Simulation summary

Crystal; Space group; System; Method; Remark; Result
α-cristobalite SiO2(101) surface with 4.9 single silanol groups/nm²; -; reaction O-H* + BF3 → O-BF2* + HF (first ligand exchange), 1.63 nm² cell; rev-vdW-DF2//r2SCAN+rVV10; not checked against measurements; "reactant E_ad (negative for exothermic adsorption) -0.58 eV; reaction energy after byproduct desorption, relative to the separated reactants 0.01 eV; reaction energy from isolated reactants to adsorbed products (before desorption) -0.52 eV; desorption energy E_des of the gaseous product 0.53 eV"
β-Si3N4; P63/m; Mg on Si's site next to Si on N's site, charge -1, C1 symmetry, local vibrational mode: the 6th highest of 6, mostly of atoms other than the defect's Mg, in a phonon gap; r2SCAN meta-GGA; the structure may be metastable in r2SCAN; "fraction of the mode's kinetic energy on one N atom 2.50 Å from the defect Mg atom 0.36; mode KE fraction on one nearby N 0.17; largest single-atom fractional contribution to the kinetic energy of the mode among 3 nearby silicon atoms 0.08; fraction of the mode's kinetic energy on one N atom 1.94 Å from the defect Mg atom 0.07; fractional contribution of a nearby silicon atom to the kinetic energy of the mode (2nd highest of 3 such contributions) 0.06; fractional contribution of a nearby silicon atom to the kinetic energy of the mode (3rd highest of 3 such contributions) 0.05"
grain boundary diffusion of C along the Σ7 (321)[-111] symmetric tilt boundary in fcc Cu; -; -; RPBE; the same calculation in r2SCAN missed its lab check; "activation energy Q for diffusion parallel to [-111], incl. any defect formation 0.63 eV; activation energy Q for diffusion parallel to [1-45], incl. any defect formation 0.63 eV; activation energy difference relative to bulk diffusion, along the easiest direction -0.43 eV; activation energy in the easiest direction minus the bulk value, plus the segregation energy -0.89 eV"
gaseous LaCl3(PMe3); -; name: trichloro(trimethylphosphine)lanthanum; G0W0@ωB97X-D3(BJ)//ωB97X-D3(BJ); not checked against measurements; "binding energy of occupied level 13, counted from the highest, with levels of like energy grouped 23.2 eV; binding energy of occupied level 14, counted from the highest, with levels of like energy grouped 24.9 eV; binding energy of occupied level 15, counted from the highest, with levels of like energy grouped 26.1 eV; binding energy of occupied level 16, counted from the highest, with levels of like energy grouped 26.5 eV"
otherwise clean InSb(110) surface; -; "reaction H2(g) + Cl* → H* + HCl(g) (exchange with a surface group; the molecule's H atom bonds to the surface group's Cl atom, and the rest of the molecule stays on the surface) at a surface In atom, a neighbouring Sb bears H, 1.80 nm² cell"; rev-vdW-DF2//r2SCAN+rVV10; not checked against measurements; "pre-reaction adsorption energy, negative when bound -0.07 eV; net reaction energy including product desorption, from separated reactants to separated products 1.27 eV; reaction energy from separated reactants to adsorbed products, before desorption 0.85 eV; E_des of the gaseous product 0.42 eV"
amorphous In-Zn oxide (In:Zn = 1:2); -; "O atom (bonded to 2 In and 2 Zn; 3.23 Å from the defect) at an O vacancy holding two H (charge 0; as two H on metals; the missing O was bonded to 2 In and 2 Zn; nearest metals In at 2.1 Å, Zn at 2.2 Å, Zn at 2.4 Å, In at 2.8 Å and Zn at 3.0 Å)"; r2SCAN meta-GGA; "such values missed their lab check; a learned potential made the glass; includes a lasting rearrangement of the glass"; "NQCC C_Q for ¹⁷O 2.02 MHz; asymmetry parameter of the nuclear quadrupole interaction 0.64"
cubic iridium; Fm-3m, cubic; vacancy-assisted Ca migration, on Ir's site, paired with a vacancy of Ir; r2SCAN meta-GGA; -; "QTAIM (Bader) net atomic charge of Ca at the saddle point 1.25 e; m_Ca at the TS 0 Bohr magnetons; saddle-point relaxation volume 4.6 Å³; minimum Ca-Ir distance at the transition state 2.69 angstrom"
wurtzite gallium nitride; -; Sr_Ga defect, charge +1, spin 1, about Cs symmetry, nucleus: Ga with 4 N at 1.92 to 1.96 Å, 1.96 Å from the atom with the most spin, mean of 2 alike; PBEsol on HSE06 geometries; the isotropic part lacks core polarization; "A_iso(⁶⁹Ga) -28.4 MHz; Ga-69 dipolar hyperfine constant A_dip (A∥ = A_iso + 2A_dip) 1.17 MHz"
polar orthorhombic hafnium oxide; Pca21, orthorhombic; Ti_Hf-Y_Hf pair, charge 0, spin 1/2, about C1 symmetry, nucleus: O with 1 Ti at 1.88 Å, 1 Hf at 2.22 Å and 1 Y at 2.55 Å, 2.25 Å from the atom with the most spin; DD-PBE0 on HSE06 geometries; "a lower, rearranged state exists; the electron may be partly the host's own"; "¹⁷O isotropic hyperfine coupling constant -44.5 MHz; axial component of the ¹⁷O hyperfine tensor, (A∥ − A_iso)/2 -59.8 MHz; ¹⁷O quadrupole coupling constant -5.57 MHz; Voronoi spin population of the atom 0.378 electrons"
gaseous YCp2Br; -; name: bromobis(cyclopentadienyl)yttrium; B2GP-PLYP-D3(BJ)//ωB97X-D3(BJ); not checked against measurements; "IP_vert 8.26 eV; adiabatic ionization energy (AIE) 8.16 eV; vertical electron affinity 0.39 eV; adiabatic EA 0.55 eV; VDE (anion) 0.56 eV"
β-gallium oxide; C2/m, monoclinic; Li_Ga-Zr_Ga pair, charge +1, spin 1, on the Ga site with 4 O at a mean 1.84 Å and the Ga site with 6 O at a mean 2.00 Å, about C1 symmetry, nucleus: Ga with 6 O at 1.92 to 2.09 Å, 2.02 Å from the atom with the most spin; PBEsol on HSE06 geometries; the isotropic part lacks core polarization; "A_iso(⁶⁹Ga) -34.5 MHz; Ga-69 dipolar hyperfine constant A_dip (A∥ = A_iso + 2A_dip) -0.25 MHz"
zinc-blende GaP; F-43m; Mg on Ga's site next to a vacancy of P, charge +1, spin 1/2, about C3v symmetry, nucleus: P with 4 Ga at 2.32 to 2.39 Å, 2.32 Å from the atom with the most spin, mean of 3 alike; DD-PBE0 on HSE06 geometries; this charge is never the stable one; Voronoi spin population of the atom 0.018 electrons
transition state of the gas-phase protolysis Ir(CH2CHCHCH2)Cp + HI → Ir(CH2CHCHCH2)I + CpH; -; singlet path; ωB97X-D3(BJ); -; "Ir-C distance (breaking bond) 2.20 angstrom; Mayer bond order (MBO) of the Ir–C bond being broken 1.87; H-I distance (breaking bond) 2.43 angstrom; Mayer bond order (MBO) of the H–I bond being broken 0.23; distance between the Ir and I atoms of the bond being made 3.90 angstrom; Mayer bond order of the incipient Ir···I bond 0.12"
HfZrO4; Pc; N on O's site next to Si on Hf's site, polar orthorhombic phase, Hf and Zr in alternate (001) planes, charge 0, spin 1/2, on the O site with 2 Hf and 1 Zr at a mean 2.11 Å, about C1 symmetry, nucleus: Zr with 6 O at 2.11 to 2.31 Å and 1 N at 2.32 Å, 2.32 Å from the atom with the most spin; r2SCAN on HSE06 geometries; "this charge is never the stable one; the isotropic part is numerically unsure by about 3 MHz; the isotropic part lacks core polarization; in a test radical the isotropic part was over 25% off the all-electron value"; isotropic ⁹¹Zr HFCC 14.5 MHz
bilayer of WSiGeN4 (N-Si-N-W-N-Ge-N from the bottom) on WSiGeN4 (N-Ge-N-W-N-Si-N from the bottom) midway between AbBcBbA BaAcAaB and AbBcBbA CbBaBbC stacking; -; sites lettered from the bottom, anions in capitals; rev-vdW-DF2; not checked against measurements; "total energy minus that of the AbBcBbA BaAcAaB stacking 39.98 meV per unit cell; interlayer distance between facing atomic planes 3.097 angstrom"
AlCp adsorbed on Al-terminated Ni2Al3(10-11); -; -; r2SCAN+rVV10//rev-vdW-DF2; the same calculation in rev-vdW-DF2 missed its lab check on binding energies; "Gibbs adsorption energy within the harmonic approximation at 200 °C and 10 Pa -0.75 eV; Gibbs adsorption energy within the harmonic approximation at 300 °C and 10 Pa -0.51 eV; Gibbs adsorption energy within the harmonic approximation at 400 °C and 10 Pa -0.28 eV"
freestanding Hf0.5Zr0.5O2 membrane with (101) faces and 6 cation layers, derived from the tetragonal P42/nmc polymorph; -; indexed on a 3.6 × 3.6 × 5.2 Å cell, Hf and Zr in alternate planes, with 2 H2O taken up on each face, doped with 1 Ge for Hf per 45 Å² cell, dopants in the second cation layer at the face with the higher vacuum level before doping; r2SCAN+rVV10; "not checked against measurements; sensitive to the arrangement of H"; doping-induced change in the vacuum-level step (face with the higher undoped vacuum level minus face with the lower) -0.05 eV
oxidation of the Ga–As bond in the GaAs cluster model Ga(OH)2(H2O)-AsH2 by H2O2 in aqueous solution; -; 2 further explicit waters, etchant at 1 mol/L, a second alternative to the lowest path found, multistep oxidation; PBE0-D3(BJ)/SMD//B3LYP-D4; "this method missed its lab check; the metal has fewer neighbors than in many solids, so may react far more easily than its film; the metal may hold too few waters; ωB97M-V's barriers on metals are below measured ones"; maximum Gibbs energy rise from the reactants or any minimum to a later transition state at 25 °C 98.6 kJ mol⁻¹
gallium zinc oxide (amorphous, 1 Ga per 1 Zn); -; hydroxyl's O at interstitial H (charge +1); r2SCAN ΔSCF; "a learned potential made the glass; without the cell's charged background, about 0.2 eV higher per unit of positive charge; some sites include a lasting rearrangement of the glass"; site-averaged O 1s CLS in 3-fold zinc coordination (5 sites, site BE minus mean O BE in the defect-free film) 1.62 eV
indium gallium oxide (amorphous, 1 In per 1 Ga); -; "O atom (bonded to 1 In and 2 Ga; 3.16 Å from the defect) at an O vacancy holding one H (charge -1; as H on metal; the missing O was bonded to 3 In and 1 Ga; nearest metals In at 1.6 Å, Ga at 1.7 Å, In at 2.4 Å, In at 2.4 Å and Ga at 3.6 Å)"; HSE06 on r2SCAN geometries; "such values missed their lab check; a learned potential made the glass; metals trap two of the electrons, and in HSE06 such forms are almost never as stable as charge +1"; NQCC C_Q for ¹⁷O 6.12 MHz
monoclinic zirconia; P21/c, monoclinic; Mg_Zr-N_O pair, charge +2, spin 1/2, on the O site with 3 Zr at a mean 2.09 Å, about C1 symmetry, nucleus: Zr with 7 O at 2.05 to 2.29 Å, 3.09 Å from the atom with the most spin; PBEsol on HSE06 geometries; -; "⁹¹Zr nuclear quadrupole coupling constant (NQCC) 16.3 MHz; Voronoi spin population of the atom 0.015 electrons"
clean Mo(110); -; C atom (bonded to 3 F, and to Mo of the surface) of intact adsorbed CF3, coverage 0.89 per nm²; r2SCAN ΔSCF on r2SCAN+rVV10 geometries; its lab check passed, but had no case like this; C 1s core-level binding energy (CLBE, Fermi-level reference, aligned to one measured peak) 289.75 eV
near-interfacial O-DB (backed by 2 Al, H added) in the amorphous Al2O3/1L-MoS2 stack; -; 1.3 Å into the amorphous Al2O3 from interface 1; HSE06+D3(BJ); "one site in one model; a lower structure may be missing; not checked against measurements"; binding energy with respect to atomic H (positive = exothermic binding), q = 0 → 0 5.11 eV
aqueous cleavage of the Sn-O bond of Sn(OH)3-OSn(OH)2CH3 (a cluster model of a tin-oxo resist) by F⁻; -; 3 further explicit waters, etchant at 1 mol/L, a path on which the metal first binds the new group; ωB97M-V/C-PCM//B3LYP-D4; "this method missed its lab check; includes the metal's uptake of water; the metal may hold too few waters; forms with a further bridge, which can be much lower, were left out"; "G_rel of the reactant complex (RC) at 25 °C, with the infinitely separated reactants set to zero -69.1 kJ mol⁻¹; G(TS2) − G(separated reactants) for the Sn–O bond-breaking step at 25 °C -48.2 kJ mol⁻¹; relative Gibbs energy of the post-reaction complex (25 °C, separated reactants as zero) -61.4 kJ mol⁻¹"
amorphous multicomponent oxide with In, Ga and Zn cations in a mole ratio of 1:1:4; -; "13 non-hydroxyl O atoms (those within 4 Å of the defect) at interstitial H (charge -1; as a hydroxyl; nearest metals Ga at 2.4 Å, Ga at 2.6 Å, Ga at 2.6 Å, Zn at 2.7 Å and Zn at 2.8 Å)"; r2SCAN meta-GGA; "not checked against measurements; a learned potential made the glass; it may ionize in a larger cell; metals trap two of the electrons, and in HSE06 such forms are almost never as stable as charge +1; includes a lasting rearrangement of the glass; without the cell's charged background, about 0.2 eV higher per unit of positive charge"; initial-state contribution to the mean oxygen 1s binding-energy shift from the same atoms in the absence of the defect 0.05 eV
inward diffusion of S at the Si-terminated TaSi2(10-12) surface; -; 1.0 S atoms/nm², from its most stable site on the surface to that up to 2.15 Å deep; rev-vdW-DF2 + harmonic transition-state theory; "not checked against measurements; a lower route may have been missed"; "log₁₀[k(200 °C)/s⁻¹] -49.9; log₁₀[k(300 °C)/s⁻¹] -39.0; log₁₀[k(400 °C)/s⁻¹] -31.3"
the reaction CH2C(C)CH2* → CH2C(C)CH* + H* on Al/Cu-terminated η2-CuAl(001) (axes b < c < a); -; -; RPBE//rev-vdW-DF2; not checked against measurements; reaction energy with each species adsorbed separately 1.24 eV
Si–N bond cleavage in the silicon oxynitride cluster model Si(OSiH3)2(NH2)-NHSiH3 by H2F3⁻ in aqueous solution; -; 3 further explicit waters, etchant at 1 mol/L, an alternative to the lowest path found, associative path; LC-ωPBE-D3(BJ)/SMD//B3LYP-D4; "this method missed its lab check; ωB97M-V's Si-N barriers are far below those from measured etch rates"; maximum Gibbs energy rise from the reactants or any minimum to a later transition state at 25 °C 48.9 kJ mol⁻¹
reaction Rh(EtCp)(chd)* → Rh(cyclo[CH2CHCHCHCHCH])(EtCp)* + H* on Rh(211) precovered with 7.9 O per nm²; -; 1.78 nm² cell, chd: 1,3-cyclohexadiene; harmonic transition-state theory on optB88-vdW//rev-vdW-DF2; "the same calculation in rev-vdW-DF2 missed its lab check on clean surfaces' barriers; the layer rearranges into a higher form than its reference, and a lower one may exist; an adsorbate's ring lies on the surface, and has nearly left its metal; may be too fast, as any rise to the separated fragments isn't counted"; "log10 k_f(200 °C) in s⁻¹ 1.1; log10 k_f(300 °C) in s⁻¹ 3.2; log10 k_f(400 °C) in s⁻¹ 4.7"
B-niobium pentoxide; C2/c, monoclinic; In_Nb defect, in the growth that favours it most, with chemical potentials relative to the elements of -3.31 eV for In and -7.36 eV for Nb; r2SCAN with HSE06 band edges; not checked against measurements; formation energy in the 0 charge state with the Fermi level at the valence band maximum 3.53 eV
S on N's site with added H near the interface of Si3N4 on the polar faces of GaN; -; 3.9 Å into the GaN from interface 1, the Ga face, (0001), of GaN against Si3N4; HSE06 hybrid DFT; one site in one model; net spin moment of the cell at charge 0 0.00 Bohr magnetons
second transition state in the aqueous oxidation of the Si-Si bond of SiH3-SiH3 (a cluster model of silicon) by HO2⁻; -; "1 further explicit water, etchant at 1 mol/L, multistep oxidation; at this point: Si-O forms, Si-Si breaks and O-O breaks"; ωB97M-V/SMD//B3LYP-D4; -; "Wiberg bond order between the central Si and the leaving Si 0.69; IAO atomic charge at the Si centre 0.29 e; leaving Si atom charge (IAO) 0.68 e; Wiberg index of the developing Si···O bond 0.17"